First-principles data

Y₂PtN₂ (#139) was studied in r²SCAN+rVV10, where its G equals 95 GPa and its Young modulus equals 239 GPa.

MnFe₂Ge₂ (#51) was studied in r2SCAN meta-GGA, where its G equals 71 GPa and its Young modulus equals 175 GPa.

Within r²SCAN+rVV10, Na₃SbO (#36) is found to have a G of 16 GPa and a Young modulus of 40 GPa.

Na23In(CN2)12 (Cm) was studied in r2SCAN meta-GGA, where its G equals 20 GPa and its Young modulus equals 52 GPa.

Within r²SCAN+rVV10, CsScZr₃N₅ (#160) is found to have a G of 100 GPa and a Young modulus of 250 GPa.

Within r2SCAN meta-GGA, Mn4FeGa (C2/m) is found to have a G of 72 GPa and a Young modulus of 173 GPa.

Ag₇MnGaSn₃Te₄Se₈ (#1) was studied in r²SCAN+rVV10, where its G equals 11 GPa and its Young modulus equals 29 GPa.

Within r2SCAN meta-GGA, ScIr₂Al (#225) is found to have a G of 121 GPa and a Young modulus of 305 GPa.

Within r2SCAN meta-GGA, chalcopyrite LiGaTe₂ (#122) is found to have a G of 15 GPa and a Young modulus of 37 GPa.

Within r2SCAN meta-GGA, TiMoAl2Si2 (Amm2) is found to have a G of 113 GPa and a Young modulus of 270 GPa.

KMo₃Te₃ (#176) was studied in r²SCAN+rVV10, where its G equals 23 GPa and its Young modulus equals 56 GPa.

Dy2O3 (R-3m) (no spin) was studied in r2SCAN meta-GGA, where its G equals 33.3 GPa and its Young modulus equals 92.8 GPa. Measurements on Dy2O3 (Ia-3) find a shear modulus of 65 GPa (ceramic, 298 K, extrapolated to zero porosity) and a Young's modulus of 170 GPa (nonporous).